Simulation summary

the reactant complex for the gas-phase reaction of MoOCl₄ with Si(NH₂)(OSiH₃)₃ to form Mo(NHSi(OSiH₃)₃)(OH)Cl₄ (singlet; second reactant: a molecular model of an amino group on oxide; surface modeled: silicon oxynitride) was studied in ωB97M-V//ωB97X-D3(BJ) (remark: not checked against measurements), where its ΔH_298 with respect to the isolated reactants equals -58.2 kJ/mol. Within HSE06 (relaxed in HSE06), O-vacancy defect in amorphous InGaZnO₄ (168-atom sample no. 5, Fermi level at the conduction band minimum, against ½O2) (remark: a learned potential made the glass; not checked against measurements; corrected for the glass's own relaxation) is found to have a defect formation energy at the lowest-energy site, q = +2 of 2.44 eV. the aqueous cleavage of the Si-N bond of SiF3-NHSiH3 (a cluster model of silicon nitride) by OH⁻ with N(CH3)4⁺ (3 further explicit waters, etchant at 1 mol/L, its parts already together, associative path) was studied in r²SCAN-D4/SMD//B3LYP-D4 (remark: this method missed its lab check; the change with temperature is unreliable; ωB97M-V's Si-N barriers are far below those from measured etch rates), where its log10(k_Eyring/s⁻¹) per bond at 80 °C with 1 mol/L pre-associated etchant equals 5.7. an O vacancy holding one H in amorphous In-Zn oxide (In:Zn = 5:1) was studied in hybrid DFT (HSE06) (remark: a learned potential made the glass; not checked against measurements), where its standard deviation over sites of the reaction energy per H for filling the vacancy from H₂ gas, charge state +2 empty and +1 filled, Fermi level at the CBM equals 0.50 eV and its standard deviation over sites of the reaction energy per H for filling the vacancy from H₂ gas, charge state 0 empty and +1 filled, Fermi level at the CBM equals 0.60 eV. the wet-etch step in which aqueous F⁻ breaks the Si-O bond of the SiO₂ cluster model Si(OSiH₃)₃-OSiH₃ (3 further explicit waters, etchant at 1 mol/L, associative path) was studied in ωB97M-V/SMD//B3LYP-D4 (remark: this method missed its lab check), where its relative electronic energy of the pre-reactive complex (separated reactants set to zero) equals -32.7 kJ/mol, its Eel(TS1, Si-F formation) − Eel(separated reactants) equals -43.3 kJ/mol, its ΔE_elec of the intermediate (adduct) vs. separated reactants equals -63.8 kJ/mol, its ΔE(TS2, Si–O cleavage) relative to separated reactants equals -5.3 kJ/mol and its relative electronic energy of the product complex (separated reactants set to zero) equals -54.4 kJ/mol. An In atom (bonded to 6 O; 3.03 Å from the defect) at interstitial H (charge +1; as a hydroxyl; nearest metals In at 2.4 Å, In at 2.6 Å, In at 2.7 Å, In at 2.7 Å and Ga at 2.9 Å) in indium gallium oxide (amorphous, 2 In per 1 Ga) was studied in HSE06 on r²SCAN geometries (remark: such values missed their lab check, which had only other elements; a learned potential made the glass), where its quadrupole coupling constant C_Q of ¹¹⁵In equals -220 MHz. Within optB88-vdW//rev-vdW-DF2, Al–I bond cleavage in Al(acac)I* giving Al(acac)* + I* on NiAl(110) with Al/Ni termination (acac: acetylacetonate) (remark: the same calculation in rev-vdW-DF2 missed its lab check; the saddle has no imaginary mode on a rigid slab; an earlier saddle may be higher) is found to have an ETS − EIS, with the adsorbed reactant as initial state of 0.30 eV. Within r²SCAN+rVV10, the band of the bend of GeH bonded to three Ge (2 modes per cell) at the reacting site after the step O-H* + MoO2Cl2 → O-MoO2Cl* + HCl on Ge(100)-(2×1) with coadsorbed OH and H (one pair per dimer, all OH along one edge of the dimer row) (1.3 nm² cell) (remark: the product may have lower forms) is found to have an intensity-weighted average harmonic wavenumber of 557 cm-1 and a harmonic wavenumber after deuteration (H → D) of 397 cm-1. the electron-attachment-induced cleavage of vapor-phase MoBr₂(CO)₂ into neutral MoBr(CO)₂ and the atomic bromine anion was studied in CCSD(T)//ωB97X-D3(BJ) (remark: not checked against measurements; a ground state's spin is unsure), where its 0 K thermochemical limit for the reaction equals 0.15 eV. The model's 7 Al atoms bonded to six O in the amorphous Al2O3 in a stack of TiN(001)/a-Al₂O₃/TiN(001) MIM structure with 5.2 added oxygen atoms per nm² was studied in PBEsol on r²SCAN geometries (remark: atoms' shifts narrowly missed their lab check; one small model of the interface; the stack has a lower, rebuilt form; the shift's zero is unsure by a few tenths of an eV; the frozen core made Al's shifts 12% off in test molecules), where its site-averaged initial-state Al 2p XPS shift relative to the mean line 3 to 5.5 Å away from the metal in amorphous Al₂O₃ equals -0.13 eV, its minimum initial-state Al 2p binding energy minus the mean value in the amorphous Al₂O₃ layer 3–5.5 Å from the metal equals -0.66 eV and its Al 2p ΔBE (initial state, max) vs. the a-Al₂O₃ average at 3–5.5 Å from the metal equals 0.44 eV. the gas-phase dissociative ionization e⁻ + tBuNH2 → tBu + NH2⁺ + 2 e⁻ (parent molecule: tert-butylamine) was studied in ωB97M-V//ωB97X-D3(BJ), where its 0 K thermochemical limit for the reaction equals 14.70 eV. Within LAK on r²SCAN geometries, a Ga atom (neighbours O at 1.82, 1.86 and 1.87 Å; nearest metal Ga at 2.80 Å; 1.78 Å from the defect) at an O vacancy holding one H (charge 0; as H on metal; the missing O was bonded to 2 Ga and 1 Zn; nearest metals Ga at 1.6 Å, Ga at 1.8 Å, Zn at 2.1 Å, Ga at 3.2 Å and Ga at 3.3 Å) in gallium zinc oxide (amorphous, 2 Ga per 1 Zn) (remark: a learned potential made the glass; this form is never the stable one in HSE06) is found to have an atomic s spin population ρs in the PAW sphere of 0.042 electrons, a spin-up minus spin-down p occupancy of the atom's PAW sphere of 0.068 electrons and a d-orbital spin population in the atom's PAW sphere of 0.016 electrons. Within scalar-relativistic ωB97M-V, an isolated pair of neutral Be and Re atoms (lowest electronic state found, relative to the separate atoms) (remark: not checked against measurements) is found to have a V(r = 0.15 Å) of 8812.4 eV, a V(r = 0.2 Å) of 4855.1 eV, a V(r = 0.25 Å) of 2952.3 eV, a V(r = 0.3 Å) of 1929.9 eV, a V(r = 0.35 Å) of 1316.3 eV and a V(r = 0.4 Å) of 920.5 eV. Within DFT (PBEsol), a foreign Mo atom on the (0001) crystal face of Ru (ruthenium metal) [P6₃/mmc, No. 194] (unreconstructed, with the A step (close-packed, with a square microfacet), on the vicinal (01-19) surface with terraces 10.5 Å wide on average, between A and B steps in turn, one Mo per 8.1 Å of step, with Mo in place of a top-layer Ru atom in the terrace's middle) is found to have a local magnetic moment on Mo of 0.0 μ_B. Within hybrid DFT (HSE06), the oxygen vacancy near the interface between nitrided SiO₂ and the polar faces of 4H-SiC (3.9 Å into the amorphous SiO2 from interface 1, the Si face, (0001), of 4H-SiC against nitrided SiO2, at a site bonded to 2 Si) (remark: one site in one model; not converged with the cell's size; this method missed its lab check) is found to have a +2/0 trap level above the valence band edge of 4H-SiC of 0.47 eV, an E_CBM − ε(+2/0) in 4H-SiC of 2.67 eV, a +2/0 trap level above the valence band edge of amorphous SiO₂ of 2.99 eV and a (+2/0) charge transition level below the CBM of amorphous SiO₂ of 4.48 eV. Within LAK, interstitial O in a stack of amorphous Al2O3 between Mo(110) electrodes (3.8 Å from the electrode's outer plane at interface 1, in the amorphous Al2O3, 8.9×10¹³ per cm²) (remark: one site in one model; includes another atom's leaving its site; includes a wider rearrangement of the stack; only one void was searched; not checked against measurements) is found to have a defect formation energy at the electrode Fermi level, referenced to O₂ molecules of -2.67 eV.